Simulation summary

- SrCu2As2, (100)-oriented film, thickness: approx. 11 Å, indexing: ordered cell, substitution: Ag for outermost Cu: LDA DOS within ~0.2 eV of EF 0.326 states/eV per atom
- YPdGa2 (space group Cmcm): PBEsol+DMFT largest local d moment surviving at long times in the paramagnet 0.013 μ_B, max. instantaneous d moment 0.783 μ_B, quasiparticle mass enhancement factor m*/mb 1.005
- Hf2ScRu4In (space group P2/m): PET-OMat-S (machine-learned potential) Voigt–Reuss–Hill shear modulus 81.44 GPa, Hill Young's modulus EH 211.1 GPa, Γ-point frequency of the computational cell's topmost phonon branch 247.7 cm⁻¹, mixing energy relative to Hf3Ru4In and Sc3Ru4In in the R-3m structure -13.07 meV atom⁻¹, isotropic Poisson ratio (VRH) 0.296, longitudinal wave speed cL in a polycrystal 4.970 km s⁻¹
- Co3Ga2Al2 (space group R-3m), (0001) surface, 19.2 Å film: GGA-PBEsol surface energy per unit area 1.6 J/m2
- Si8Ge3C3Sn2 (space group Pm): r²SCAN volume per atom 18 Å^3/atom
- Mg3PdGa2Al3 (space group P-62m), (10-10) surface, 5.9 Å film: HLE17 E_vac − EF 4.4 eV
- Al2Se5 (space group C2/m), two-dimensional crystal, number of layers: 1: r²SCAN effective mass of electrons 0.31 m_e
- ordered VPtS0.5Se3.5 (space group Pm), neutral S(Se) center (site 7 of 7), periodic cell with 24 atoms: PBEsol+DMFT largest local d moment surviving at long times in the paramagnet 1.348 μ_B, max. instantaneous d moment 2.099 μ_B